Simulation summary

HISS predicts that LiNb13O33 in C2/m (+2.25% shear strain between [100] and [010]) (remark: doubtful: the cells may differ in a second way, such as a distortion that only some of them made, so their differences needn't come from the stated change) has an electron effective mass of 0.87 m_e.
DFT-LDA gives tetragonal MgCuP in No. 129 a volume of 14 Å³/atom.
mBJ gives tetragonal Pb3Sc2O6 in No. 139 a hole mass (harmonic mean over directions) of 1.205 m_e.
PET-OMat-S (machine-learned potential) gives monoclinic Ag2Co8Ni in No. 12 a shear modulus (Hill average) of 66.14 GPa, a Young's modulus (Hill average) of 174.6 GPa, a Poisson's ratio (Hill average) of 0.320, a longitudinal speed of sound in a polycrystal of 5.189 km/s, a transverse speed of sound in a polycrystal of 2.669 km/s and an elastic Debye temperature of 387.3 K.
r2SCAN meta-GGA gives C4N5S3 in P-1 (+1% biaxial strain in the (100) plane) a density of states within about 0.4 eV of the Fermi level of 0.180 states/eV per atom.
HSE06 hybrid DFT predicts that tetragonal Hf5Se4 in No. 87 has a computed band gap of 0.0 eV.
r2SCAN meta-GGA gives rhombohedral CdHg2Zn2S5 in No. 160 a hole mass (harmonic mean over directions) of 0.303 m_e.
HSE06 hybrid DFT predicts that hexagonal Ca2In in No. 189 (at the lattice parameters of Sr2In) has an elastic constant C33 of 15.72 GPa, an elastic constant C44 of 14.52 GPa, a Poisson's ratio (Hill average) of 0.136, a longitudinal speed of sound in a polycrystal of 3.128 km/s, a transverse speed of sound in a polycrystal of 2.031 km/s and an elastic Debye temperature of 192.6 K.